## LaCuSi (P63/mmc), neutral Cu vacancy, Cu-rich
r2SCAN results
ΔEf: 1.19 eV